Computed values

- alpha-alumina (R3̄c), Ca–F complex (Ca_Al–F_O), charge +1, spin 1/2, about C1 symmetry, nucleus: Al with 6 O at 1.85 to 1.97 Å, 1.87 Å from the atom with the most spin: HSE06 (remark: the isotropic part lacks core polarization) smallest-magnitude principal component of A(²⁷Al) -10.3 MHz, aluminum-27 A-tensor principal value ranked second by magnitude -12.2 MHz, largest-magnitude principal value of the ²⁷Al hyperfine tensor -12.9 MHz
- Si(100)-(2×1), with one NH2 and one H on each dimer, and every NH2 on the same side of the row, I atom (bonded to Si; accepting an H bond from N) of intact adsorbed SiH2I2, coverage 0.85 per nm²: r²SCAN on r²SCAN+rVV10 geometries (remark: at best metastable, as a reacted form is lower) net Bader charge of the iodine atom in the ground state -0.60 e, atoms-in-molecules (AIM) charge on I with the core vacancy present and its charge counted 0.09 e, adsorbate's uptake of Bader electrons in response to core ionisation (overstates the charge transfer) 0.14
- cubic gallium aluminum phosphide Ga₃AlP₄ (P4̄3m), substitutional Si impurity at the Ga site (Si_Ga), ordered phase of the alloy: r²SCAN with HSE06 band edges + a hydrogenic model with r²SCAN's band mass (remark: this method missed its lab check) donor level (0/+1) above Ev 2.25 eV, donor level (0/+1) below Ec 0.04 eV
- orthorhombic titanium disilicide (Cmcm), substitutional Fe impurity at the Si site (Fe_Si), most stable of the symmetry-inequivalent sites: PBEsol on r²SCAN geometries (remark: not checked against measurements) solution energy of Fe relative to bulk Fe and bulk Si 0.81 eV
- (010)-oriented β-Ga₂O₃ with a hydroxylated surface (terminal OH: 5.8 × 10¹⁴ cm⁻², bridging OH: 5.8 × 10¹⁴ cm⁻²), C atom (in C2H6GaO; bonded to 3 H and C) of the adsorbed product of the step O-GaEt2* + H2O → O-GaEt(OH)* + C2H6 (earlier: GaEt3 binds at O-H and loses Et as C2H6), coverage = 0.73/nm2: r²SCAN on r²SCAN+rVV10 geometries (remark: the product may have lower forms) net Bader charge of the carbon atom in the ground state 0.03 e, atoms-in-molecules (AIM) charge on C with the core vacancy present and its charge counted -1.07 e, adsorbate's uptake of Bader electrons in response to core ionisation (overstates the charge transfer) 0.13
- Zr-site La in amorphous Ni₅₀Zr₅₀, avg. over sites: r2SCAN (remark: not checked against measurements; a learned potential made the glass; only 2 sites gave a value) E_sub with μ_La and μ_Zr set to the bulk elements 0.92 eV
- aqueous-phase conversion of CH₃COOH and Si(OH)₃(N(SiH₃)₂) to Si(OH)₃(OC(O)(CH₃)) and SiH₃(NHSiH₃), in pure water, 1 M undissociated molecules, continuum solvation only: r²SCAN-D4/SMD//B3LYP-D4 (remark: checked against only a few measurements) reaction free energy at 25 °C -18.4 kJ mol⁻¹
- HBr adsorbed on bare Cu(110), coverage 0.93 per nm², reacted: split into Br (on Cu) and H (on Cu), 1 Br-H bond opened: r²SCAN+rVV10 net Bader charge on the adsorbate's original atoms -0.79 e, work function shift upon adsorption 0.29 eV
- α-quartz SiO2 (P3221), Tc on Si's site, charge 0, spin 1/2, about C2 symmetry, nucleus: O with 1 Si at 1.62 Å and 1 Tc at 1.86 Å, 1.86 Å from the atom with the most spin, mean of 2 alike: PBEsol on HSE06 geometries (remark: the ground state is unsure) a_iso(¹⁷O) -3.22 MHz, ¹⁷O anisotropic HFCC A_aniso (A∥ = A_iso + 2A_aniso) -10.9 MHz, e²qQ/h for ¹⁷O -4.81 MHz, spin density integrated over the atom's Voronoi cell 0.066 electrons
- gaseous MoO2(C2H5)2: ωB97X-D3(BJ) dipole moment 4.09 D
- Si0.5Ge0.5(100), with OH on each dimer's Si and H on its Ge, on alternate sides of the row, etch step (*Ge)2(*GeH)Si(OH) + HCl(g) → (*Ge)(*GeH)SiCl(OH) + *GeH (HCl breaking the Si-Ge back bond), at the Si that starts bonded to O at 1.66, Ge at 2.38, Ge at 2.39 and Ge at 2.46 Å, whose 2.39 Å bond breaks, 1.22 nm² cell: r²SCAN+rVV10 (remark: one random arrangement of the alloy) vibrational zero-point correction to ΔE_ads of the unreacted molecule 0.06 eV, ΔZPE_rxn (separated reactants → product) 0.08 eV
- gas-phase ligand-exchange reaction SnCl₂ + SiF₄ → SnClF + SiClF₃: transition-state theory with Eckart tunneling on PBE0-D3(BJ)//ωB97X-D3(BJ) (remark: not checked against measurements) common logarithm of the high-pressure limiting rate coefficient in cm³ molecule⁻¹ s⁻¹ at 100 °C -23.1, common logarithm of the high-pressure limiting rate coefficient in cm³ molecule⁻¹ s⁻¹ at 200 °C -21.2, common logarithm of the high-pressure limiting rate coefficient in cm³ molecule⁻¹ s⁻¹ at 300 °C -20.0, common logarithm of the high-pressure limiting rate coefficient in cm³ molecule⁻¹ s⁻¹ at 400 °C -19.1
- a-Ga-Zn-O (cation ratio Ga:Zn = 1:2), Zn atom (bonded to 5 O; 3.89 Å from the defect) at an O vacancy holding one H (charge +1; as H on metal; the missing O was bonded to 3 Ga; nearest metals Ga at 1.8 Å, Ga at 1.9 Å, Ga at 2.5 Å, Zn at 3.4 Å and Zn at 3.6 Å): r2SCAN (remark: not checked against measurements; a learned potential made the glass; includes a lasting rearrangement of the glass; without the cell's charged background, about 0.2 eV higher per unit of positive charge; with the core hole its sign may differ) Zn 1s BE shift (initial state only) vs. mean Zn BE of the defect-free film 0.16 eV, initial-state contribution to the Zn 1s binding energy shift, referenced to the same atom with no defect present 0.10 eV
- germanium, In–F complex (In_Ge–Fᵢ), at the measured lattice, charge 0, atom: In with 1 F at 2.14 Å and 3 Ge at 2.52 to 2.53 Å, part of the defect: PBEsol ΔSCF on r²SCAN geometries (remark: such values missed their lab check, which had only other elements; one k-point can split like atoms by about 0.3 eV) In 3d XPS chemical shift vs. In on the Ge site (q = -1) 0.55 eV
- orthorhombic hafnium oxide (Pca2₁), C–Ta complex (C_O–Ta_Hf), charge 0, spin 1/2, on the O site with 3 Hf at a mean 2.10 Å, about C1 symmetry, nucleus: O with 3 Hf at 2.04 to 2.14 Å, 2.73 Å from the atom with the most spin: r²SCAN on HSE06 geometries (remark: this charge is never the stable one; the electron may be partly the host's own; in a test radical the isotropic part was over 25% off the all-electron value) a_iso(¹⁷O) -18.7 MHz, ¹⁷O anisotropic HFCC A_aniso (A∥ = A_iso + 2A_aniso) -6.36 MHz
- cubic boron arsenide (F4̄3m), As_B at the (111) CTB, rotational twin, charge state 0: r²SCAN (VASP) (remark: not checked against measurements) segregation energy at the site closest to the fault plane (negative = bound) 0.052 eV, ΔE_seg (most favorable site near the fault, negative = segregation favored) -0.261 eV, change in the fault energy per 1% of sites (of the B sites, estimated for a dilute random solution) 1.4 mJ/m²
- thermal ALD recipe for Ru on Ru(101̄5) (pulse order: (EtCp)Ru(DMPD), O₃), doses: 10 Pa for 2 s then 100 Pa for 10 s, with 5 s purges, dmpd: 2,4-dimethylpentadienyl: a mean-field microkinetic model on RPBE//rev-vdW-DF2 (worse than guessing on published processes) (remark: this model missed its lab check; every site acts as a step edge in the model; the precursor already loosens a ligand as it lands; the model has no sink for the precursor's carbon, so any that stays limits growth; saturation is unsure, as dense layers rebuild the surface) T_min of the ALD window (scan range 50–400 °C) 175 °C
- zinc oxide, Ag–vacancy complex (Ag_Zn–V_O), net charge +2, electron spin 1/2, roughly Cs local symmetry: PBEsol on HSE06 geometries total spin population on the Ag atoms 0.31 electrons, total spin population on the O atoms 0.60 electrons, total spin population on the Zn atoms 0.09 electrons
- V_O defect in the vicinity of the interface between HfO₂ and the Ga-terminated (001) surface of GaAs, 3.5 Å into the amorphous HfO2 from interface 2, the lower cation-terminated (001) face of GaAs against HfO2, at a site bonded to 2 Hf: HISS (remark: one site in one model; shallow levels aren't counted; includes a wider rearrangement of the stack; the defect moves or rebonds away from this site; a lower structure may be missing) charge state with the lowest formation energy at every Fermi level in the GaAs gap 2 e
- Ia-3 In₂O₃ with 9.5×10²⁰ Br atoms/cm³ occupying 2.08% of the O positions, periodically doped with neutral impurities, r2SCAN cell parameters from before doping, excluding SOC: HSE06 on r²SCAN geometries (remark: this method missed its lab check) height of the Fermi level above the valence band top 3.730 eV, energy upshift ΔE of the fundamental absorption edge 1.156 eV, m*_opt (electrons) 0.370 mₑ, unscreened plasma frequency 1.89 eV
- Si–O scission (cluster: Si(OSiH₃)₂(CH₃)-OSiH₃, model for: low-k SiCOH, etchant: aq. HF with H₃O⁺), 3 extra explicit H2O, [preassociated etchant] = 1 M, associative mechanism: ωB97M-V/C-PCM//B3LYP-D4 (remark: this method missed its lab check) reactant-complex free energy at 25 °C, referenced to the free reactants 34.1 kJ mol⁻¹, Gibbs activation energy ΔG‡ of TS1 measured from the separate reactants (2 H transfers with formation of the Si-F bond, 25 °C) 100.0 kJ mol⁻¹, ΔG(INT1, adduct) at 25 °C relative to separated reactants 99.6 kJ mol⁻¹, Gibbs free energy of the second intermediate (adduct) relative to the separated reactants at 25 °C 65.1 kJ mol⁻¹, product-complex free energy at 25 °C, referenced to the free reactants 25.6 kJ mol⁻¹
- As on Si's site near the interface of Si4O5N2 on Si(001), 1.6 Å into the amorphous Si4O5N2 from interface 2, at a site bonded to 1 N + 3 O, Fermi level at the VBM of Si, against grey As and Si: HSE06 (remark: one site in one model; includes a wider rearrangement of the stack; not converged with the cell's size; not checked against measurements) formation energy, charge state +1 4.12 eV
- gas-phase oxygen atom transfer reaction Ir(CH₂CHCH₂)(CO)₂ + N₂O → IrO(CH₂CHCH₂)(CO)₂ + N₂: PBE0-D3(BJ)//ωB97X-D3(BJ) (remark: the same calculation in ωB97M-V missed its lab check on activation energies; a far lower saddle may exist) H(TS) − ΣH(isolated starting reactants) at 298 K for step 1 of 2 on the singlet path 191.0 kJ mol⁻¹
- W diffusion along the Σ13 (510)[001] STGB in bcc Mo: PBEsol (remark: the same calculation in r2SCAN missed its lab check; may depend on the cell's width) minimum activation energy over directions, referenced to bulk diffusion -1.85 eV, Qgb,min − Q_bulk + E_seg -1.86 eV
- (001)-oriented polar orthorhombic Hf₀.₅Zr₀.₅O₂ (space group Pca2_1) between short-circuited nitrogen-terminated TiN(111) electrodes, abrupt-interface monodomain model, ordered alloy 8 cation planes thick, TiN (rock salt) epitaxially strained to the film, P vs. cubic fluorite, added H coverage of 1/2 per outermost cation at the upper interface, P toward the upper interface: RPBE on r²SCAN+rVV10 geometries (remark: not checked against measurements; an electrode reconstructed; an electrode reconstructed in the reference capacitor; includes any change in the interface's reconstruction) energy change from the stoichiometric interface, relative to H₂ at 0 K, uncorrected -0.33 eV per H added
- regular Si-Si bond with added OH near the interface of nitrided SiO2 on Si(001), distance from interface 1 into the Si: 1.2 Å: r2SCAN (remark: one site in one model; shallow levels aren't counted; a lower structure may be missing) stable charge state throughout the Si band gap 1 e
- a-In-Zn-O (cation ratio In:Zn = 1:2), O atom (neighbours Zn at 1.99 Å (which has 3 O), Zn at 2.01 Å (4 O), In at 2.14 Å (5 O), In at 2.19 Å (6 O); 3.48 Å from the defect) at an O vacancy (charge +2; the missing O was bonded to 2 In and 1 Zn; nearest metals In at 2.1 Å, Zn at 2.2 Å, In at 2.3 Å, Zn at 2.6 Å and Zn at 3.2 Å): r²SCAN with a full core hole (remark: such values missed their lab check; a learned potential made the glass) O K-edge onset energy relative to that of the same atom in the defect-free cell -0.19 eV, E_centroid(with defect) − E_centroid(without defect) for the same atom's O K-edge absorption 0.05 eV
- amorphous In-Ga-Zn oxide (In:Ga:Zn = 4:1:1), O atom (bonded to 3 In and 1 Zn; 3.05 Å from the defect) at an O vacancy (charge +2; the missing O was bonded to 2 In and 1 Ga; nearest metals Ga at 2.2 Å, In at 2.3 Å, In at 2.4 Å, Zn at 3.0 Å and In at 3.0 Å): LAK on r²SCAN geometries (remark: such values missed their lab check; a learned potential made the glass; includes a lasting rearrangement of the glass) ¹⁷O NMR quadrupolar coupling parameter C_Q 4.25 MHz
- a-In-Zn-O (cation ratio In:Zn = 1:1), In atom (bonded to 6 O at 2.14 to 2.26 Å), defect-free quenched configuration #5: r2SCAN (remark: such values missed their lab check, which had only other elements; a learned potential made the glass) C_Q (e²qQ/h) of ¹¹⁵In -80 MHz, EFG tensor asymmetry 0.69
- elementary step Hf(NH₃)I₄* → HfI₄* + NH₃* on HfN(100) with mixed Hf/N termination: r²SCAN+rVV10//rev-vdW-DF2 (remark: this method puts whole depositions too far uphill) ΔEr (each adsorbed species calculated separately) -0.05 eV
- P/GaN(101̄0) (single adatom, bare surface): rev-vdW-DF2 (remark: the same calculation in r2SCAN+rVV10 missed its lab check on barriers; the search for paths was incomplete) ΔE_hop, easy direction 1.235 eV, ΔE_hop, second easiest direction 2.080 eV
- a-Ru₃₆W₂₄C₄₀, melt-quench model: PBEsol (remark: some light atoms bonded to each other; not fully relaxed; a learned potential made the glass) shortest W–W distance 2.63 Å, shortest W–Ru distance 2.47 Å, shortest W–C distance 1.98 Å, shortest Ru–Ru distance 2.50 Å, shortest Ru–C distance 1.93 Å, shortest C–C distance 1.39 Å